* amorphous In-Ga-Zn-O (In:Ga:Zn = 5:1:3), In atom (bonded to 5 O at 2.04 to 2.40 Å), no defects, quench #4: r2SCAN with semicore states (remark: such values missed their lab check, which had only other elements; a learned potential made the glass) C_Q (e²qQ/h) of ¹¹⁵In -314 MHz
* gaseous GaMeF, name: fluoro(methyl)gallium: ωB97X-D3(BJ) gallium–carbon distance 2.002 Å, gallium–fluorine distance 1.781 Å, C–Ga–F angle 113 °
* otherwise H-passivated Ge(001)-2×1 surface, reaction SiH3CH3(g) → SiH3* + CH3* (dissociative adsorption) at the two atoms of one dimer (bare Ge and bare Ge), surface cell area 2.56 nm²: r2SCAN+rVV10 transition-state interatomic distance of the Si–Ge bond made in the reaction 2.59 Å, transition-state interatomic distance of the C–Ge bond made in the reaction 2.37 Å, TS bond length of the Si–C bond that is cleaved 2.05 Å, lower bound on ν$_{imag}$ at the transition state 228 1/cm
* hydroxylated α-cristobalite SiO$_{2}$(101) (4.9 OH/nm², single silanols), etch step (*O)3SnF + H2O(g) → (*O)2SnF(OH)···*OH (H2O adding across the Sn-O back bond; Sn in place of the reacting Si atom), 1.63 nm² supercell: r2SCAN+rVV10 (remark: charges from the smooth valence density) transition-state Bader charge q of the reacting tin atom 2.58 e, transition-state Bader charge q of the reacting hydrogen atom 0.65 e
* amorphous HfO2 with 6.7 OH per nm², reaction O-[C6H11]* + MoO2Cl2 → O-MoOCl2(O[C6H11])* at a full inhibitor layer of 3-hexyne (bound by hexyne + H* → C6H11*; 2.5 per nm²), 1.19 nm² cell: rev-vdW-DF2//r2SCAN+rVV10 (remark: not checked against measurements; from a constrained structure, not a true saddle; one patch of a glass that a learned potential made) apparent activation energy relative to the separated reactants 1.09 eV, activation barrier relative to the adsorbed state 1.41 eV
* the gas-phase ion-pair formation e⁻ + Rh(Me-amd)2 → Rh(Me-amd)⁺ + Me-amd⁻ + e⁻, Me-amd: N,N'-dimethylacetamidinato: B2GP-PLYP-D3(BJ)//ωB97X-D3(BJ) (remark: not checked against measurements) thermochemical reaction threshold ΔE(0 K) 8.67 eV
* reaction MoF6(g) + (CH3)2NNH2(g) → Mo(s) + 2 HCN(g) + 6 HF(g): r2SCAN+rVV10//rev-vdW-DF2 (remark: this method missed its lab check, putting depositions too far uphill) electronic energy change of the reaction, ΔE 4.96 eV, ΔG$_{rxn}$ (200 °C, each gas at 1 bar) 0.36 eV, ΔG$_{rxn}$ (300 °C, each gas at 1 bar) -0.51 eV, ΔG$_{rxn}$ (400 °C, each gas at 1 bar) -1.39 eV
* CHCHCHCHCC adsorbed on Mo/N-terminated β-Mo2N(001): optB88-vdW//rev-vdW-DF2 (remark: the same calculation in rev-vdW-DF2 missed its lab check) formation energy (reference species: CH$_{4}$(g), H$_{2}$(g)) 5.55 eV
* polar orthorhombic (Pca21) HfO2 with Sc on 6.25% of the cation sites and Nb on 6.25% of the cation sites, stress-free, one quasi-random Hf28Sc2Nb2O64 cell: r2SCAN (remark: not checked against measurements) tr(ε$_{∞}$)/3 4.83
* the reaction CCHCHCHCHO* → CCHCHCHCO* + H* on Rh(211): harmonic transition-state theory on rev-vdW-DF2 (remark: this method missed its lab check on barriers) log10 of the forward rate constant in s⁻¹ at 200 °C 8.6, log10 of the forward rate constant in s⁻¹ at 300 °C 9.4, log10 of the forward rate constant in s⁻¹ at 400 °C 10.0, log10 of the reverse rate constant in s⁻¹ at 300 °C, per site at unit coverages 5.6
* reaction Ru(Me-amd)(CO)* → Ru(CO)* + Me-amd* on Ru(0001), Me-amd: N,N'-dimethylacetamidinate: rev-vdW-DF2 (remark: this method missed its lab check) activation energy from the adsorbed reactant 0.49 eV
* transition structure for V(NH$_{2}$NH)(OH)Cl$_{3}$ formation by gas-phase addition of N$_{2}$H$_{4}$ to VOCl$_{3}$, reaction path with 2S+1 = 1: ωB97X-D3(BJ) length of the H-N bond being cleaved 1.29 Å, MBO of the breaking H–N bond 0.38, r_V–N (forming bond) 2.06 Å, Mayer bond order of the forming V-N bond 1.31, r_H–O (forming bond) 1.19 Å, Mayer bond order of the forming H-O bond 0.50
* gas-phase dissociation BMe2(OH) → BMe2 + OH: CCSD(T)//ωB97X-D3(BJ) (remark: not checked against measurements) 0 K bond dissociation energy 6.39 eV
* the gas-phase reaction Ru(C2H5)Cp(CO)2 + Si(NH2)4 → Ru(NHSi(NH2)3)(C2H5)(CO)2 + CpH, second reactant: a molecular model of an amino group; surface modeled: silicon nitride: PW6B95-D3(BJ)//ωB97X-D3(BJ) (remark: not checked against measurements; the saddle lies below the separated products; another of the model's groups binds in the highest saddle, which may lie too low) 298 K activation enthalpy for the singlet channel measured from the separated-reactant asymptote 95.9 kJ/mol
* the reaction TiF4(g) + 4/3 Si3H8(g) → TiSi2(s) + 2 SiF2(g) + 16/3 H2(g): ωB97M(2) with measured sublimation enthalpies and rev-vdW-DF2's formation energy of the solid (remark: the same calculation in ωB97M-V missed its lab check) reaction enthalpy ΔH at T = 298 K 0.39 eV
* TiO$_{2}$ in the amorphous state, reaction Ti-O + HF → Ti-F + H-O of one molecule with one Ti-O bond, for cleavage of one 1.78 Å bond selected for a low transition-state energy, where the attacked Ti has 5 O neighbors and the departing O has 2 Ti neighbors, with an Ti–O–Ti angle of 131°: r2SCAN on r2SCAN+rVV10 geometries (remark: the same calculation in r2SCAN+rVV10 missed its lab check on reaction energies; a learned potential made the glass; other bonds change too; the search is unsure in glasses with a metal; the attacked bond doesn't fully break; the energy may include a settling of the glass) overall reaction energy from the free gas molecule and guest-free glass to the product (negative if downhill) -0.63 eV
* interstitial H in amorphous In-Ga-Zn oxide (In:Ga:Zn = 1:4:1), mean over samples: DD-PBE0 (remark: a learned potential made the glass; the activation energy is too high, to judge by measurements) long-range migration barrier from the lowest-energy site, charge state +1 1.49 eV
* vapor-phase AlCl(OH) splitting into neutral AlCl and OH fragments: ωB97M-V//ωB97X-D3(BJ) (remark: not checked against measurements) 0 K bond dissociation energy 3.21 eV
* vacancy-compensated Hf-doped rocksalt Al$_{0.67}$Sc$_{0.33}$N (Hf on 6.25% and vacancies on 2.08% of all cation sites), relaxed lattice parameters and positions (zero stress), one Al$_{28}$Sc$_{16}$Hf$_{3}$N$_{48}$ SQS, no configurational averaging: r2SCAN+rVV10 CN_eff(N) 5.6, mean bond length at N sites 2.108 Å
* amorphous In-Ga-Zn-O (In:Ga:Zn = 5:1:6), O atom (bonded to 1 Ga and 2 Zn; 1.99 Å from the defect) at interstitial H (charge +1; as a hydroxyl; nearest metals Zn at 2.6 Å, Ga at 2.7 Å, Zn at 2.8 Å, Zn at 2.8 Å and In at 2.9 Å): LAK on r2SCAN geometries (remark: such values missed their lab check; a learned potential made the glass) C_Q (e²qQ/h) of ¹⁷O -2.56 MHz
* H-covered Si(001)-2×1, band of the wag of GeH2 bonded to two Si (mixed with the twist of GeH2 bonded to two Si; one mode per cell) at the reacting site before the step H* + H* → H2(g) (with one atom from each of two neighbouring top atoms that aren't dimerised (SiH-H and GeH-H); each site atom also has an outer H), 2.4 nm² cell: r2SCAN+rVV10 (remark: not checked against measurements; this method's intensities are noisy on Si and Ge, and weak ones by twofold or more) IR intensity per cell with the field normal to the surface 0.1 km/mol
* cubic Laves phase LaAl$_{2}$ (Fd-3m, no. 227), relaxed using the r2SCAN functional: LAK + Boltzmann transport with a constant mean free path (remark: the same calculation in r2SCAN missed its lab check) initial slope dρ_H/dB of the ordinary Hall resistivity at 295 K (negative if electron-like) 5.14 ×10⁻¹⁰ m³/C
* oxidative addition reaction Rh(acac)(g) + HI(g) → RhH(acac)I(g), acac: acetylacetonate: PW6B95-D3(BJ)//ωB97X-D3(BJ) (remark: the same calculation in ωB97M-V missed its lab check on transition metals' reaction enthalpies; a ground state's spin is unsure) molar reaction enthalpy Δ$_{r}$H at T = 298 K -188.7 kJ/mol
* subsurface interstitial O under the Al-terminated Al3Ta(110) surface, 1.4 O atoms/nm², most stable site up to 2.15 Å deep: rev-vdW-DF2 height h of O above the top atoms of the bare surface -1.64 Å, O–Al nearest-neighbour distance 1.85 Å, O–Ta nearest-neighbour distance 2.08 Å, Bader charge on O -1.79 e
* bare Ir(111), C atom (in C9H15Pt; bonded to H, 2 C and Pt; one of 2 alike) of the adsorbed product of the step Pt(MeCp)Me3 → C9H15Pt* + H* (Pt(MeCp)Me3 dissociates at a C-H bond of the ring's methyl), coverage 0.98 per nm²: PBEsol ΔSCF on r2SCAN+rVV10 geometries (remark: not checked against measurements; the product may have lower forms) core-level C 1s binding-energy shift (relative to C bonded to H, 2 C and Pt in gaseous Pt(MeCp)Me3, 1.43, 1.43 and 2.33 Å from its heavy neighbours, after adding the adsorbate-free surface's work function) 0.30 eV
* gaseous Ir(Me-amd)(cod), name: (1,5-cyclooctadiene)(N,N'-dimethylacetamidinato)iridium: B2GP-PLYP-D3(BJ)//ωB97X-D3(BJ) (remark: not checked against measurements; more diffuse functions might bind the anion more; the ion is at best metastable) vertical detachment energy of the anion 0.22 eV
* Si-substituted Pca2₁ Hf$_{0.5}$Zr$_{0.5}$O$_{2}$, 9.38% of cation sites, fully relaxed, one Zr$_{15}$Hf$_{14}$Si$_{3}$O$_{64}$ special quasirandom structure (SQS), single-domain, x_1 along the long axis and x_3 along P, with P referenced to fluorite: LDA (remark: not checked against measurements) e31 piezoelectric coefficient -1.66 C/m², e32 piezoelectric coefficient -1.48 C/m², e15 piezoelectric coefficient -0.27 C/m², e24 piezoelectric coefficient 0.97 C/m²
* (110)_bcc//(111)_fcc Mo/Rh interphase boundary, lower crystal first, 5:6 ratio of surface cells, max. strain 2.2%, 19° between close-packed directions of adjacent crystals: r2SCAN (remark: this method missed its lab check; an idealized interface; it has moments that may be an artifact) adhesion work of Rh atop Mo 4.82 J/m²
* short-circuited TaN(111)/Pca2_1-Hf$_{0.5}$Zr$_{0.5}$O$_{2}$(001)/TaN(111) heterostructure with each electrode terminated by its Ta plane, t$_{FE}$ = 6 cation layers, ordered cations, B1-TaN strained to the FE lattice, abrupt monodomain model, P vs. cubic fluorite: RPBE on r2SCAN+rVV10 geometries (remark: not checked against measurements; the film is so thin that its interfaces distort its middle; an electrode reconstructed) out-of-plane E-field in the film (negative if depolarizing) 4.4 MV/cm
* gaseous NiCl2(NCMe), name: (acetonitrile)dichloronickel: ωB97M-V without VV10//ωB97X-D3(BJ) (remark: not checked against measurements) electronic contribution to the mean static polarizability 12.9 Å^3
* melt-quenched amorphous InGaZnO$_{4}$ (quench rate 3 K/ps), Ga atom (bonded to 4 O; 2.93 Å from the defect) at an O vacancy holding two H (charge 0; as two H on metals; the missing O was bonded to 3 Ga; nearest metals Ga at 1.6 Å, Ga at 2.1 Å, Ga at 2.8 Å, Ga at 2.9 Å and Zn at 3.3 Å): LAK on r2SCAN geometries (remark: such values missed their lab check; a learned potential made the glass; includes a lasting rearrangement of the glass) NQCC C_Q for Ga-71 18.2 MHz
* gaseous PH(SiH3)⁺, singlet, rearranged, cation of: hydrido(silyl)phosphorus: ωB97X-D3(BJ) zero-point energy E$_{ZP}$ 0.920 eV, min. harmonic vib. freq. 345 1/cm, max. harmonic vib. freq. 2496 1/cm